Calculated properties

gaseous Mo(NtBu)Cl, name: (tert-butylimido)chloromolybdenum
functional: ωB97M-V//ωB97X-D3(BJ)
Mo 5s AO contribution to the excess-electron MO (optimized anion): 60 %
Mo 4d AO contribution to the excess-electron MO (optimized anion): 36 %
root-mean-square (RMS) radius of the orbital occupied by the extra electron in the geometry-optimized anion: 2.1 angstrom

gaseous Mo(O)Me, name: methyloxomolybdenum
functional: ωB97M-V//ωB97X-D3(BJ)
remark: a ground state's spin is unsure
Mo 5s AO contribution to the excess-electron MO (optimized anion): 55 %
Mo 4d AO contribution to the excess-electron MO (optimized anion): 35 %
fraction of the relaxed anion's excess-electron orbital outside the occupied free-atom shells: 5 %
root-mean-square (RMS) radius of the orbital occupied by the extra electron in the geometry-optimized anion: 2.1 angstrom

gaseous Mo(OEt), name: ethoxomolybdenum
functional: ωB97M-V//ωB97X-D3(BJ)
Mo 5s AO contribution to the excess-electron MO (optimized anion): 86 %
fraction of the relaxed anion's excess-electron orbital outside the occupied free-atom shells: 10 %
root-mean-square (RMS) radius of the orbital occupied by the extra electron in the geometry-optimized anion: 2.8 angstrom

gaseous Mo(NtBu)Me, name: (tert-butylimido)(methyl)molybdenum
functional: ωB97M-V//ωB97X-D3(BJ)
Mo 5s AO contribution to the excess-electron MO (optimized anion): 60 %
Mo 4d AO contribution to the excess-electron MO (optimized anion): 34 %
root-mean-square (RMS) radius of the orbital occupied by the extra electron in the geometry-optimized anion: 2.2 angstrom

gaseous Mo(CO)(NH3), name: ammine(carbonyl)molybdenum
functional: ωB97M-V//ωB97X-D3(BJ)
remark: spin-contaminated
Mo 5s AO contribution to the excess-electron MO (optimized anion): 51 %
Mo 4d AO contribution to the excess-electron MO (optimized anion): 9 %
H 1s AO contribution to the excess-electron MO (optimized anion): 7 %
N 2s AO contribution to the excess-electron MO (optimized anion): 4 %
fraction of the relaxed anion's excess-electron orbital outside the occupied free-atom shells: 28 %
root-mean-square (RMS) radius of the orbital occupied by the extra electron in the geometry-optimized anion: 3.5 angstrom

gaseous Mo(CO)(PF3), name: carbonyl(trifluorophosphine)molybdenum
functional: ωB97M-V//ωB97X-D3(BJ)
Mo 5s AO contribution to the excess-electron MO (optimized anion): 56 %
Mo 4d AO contribution to the excess-electron MO (optimized anion): 33 %
fraction of the relaxed anion's excess-electron orbital outside the occupied free-atom shells: 8 %
root-mean-square (RMS) radius of the orbital occupied by the extra electron in the geometry-optimized anion: 2.1 angstrom

gaseous Mo(PF3), name: (trifluorophosphine)molybdenum
functional: ωB97M-V//ωB97X-D3(BJ)
remark: a ground state's spin is unsure; spin-contaminated
Mo 5s AO contribution to the excess-electron MO (optimized anion): 80 %
fraction of the relaxed anion's excess-electron orbital outside the occupied free-atom shells: 14 %
root-mean-square (RMS) radius of the orbital occupied by the extra electron in the geometry-optimized anion: 2.6 angstrom

gaseous Mo(CO)2(PF3), name: dicarbonyl(trifluorophosphine)molybdenum
functional: ωB97M-V//ωB97X-D3(BJ)
Mo 5s AO contribution to the excess-electron MO (optimized anion): 46 %
Mo 4d AO contribution to the excess-electron MO (optimized anion): 13 %
C 2p AO contribution to the excess-electron MO (optimized anion): 10 %
P 3s AO contribution to the excess-electron MO (optimized anion): 6 %
fraction of the relaxed anion's excess-electron orbital outside the occupied free-atom shells: 18 %
root-mean-square (RMS) radius of the orbital occupied by the extra electron in the geometry-optimized anion: 2.2 angstrom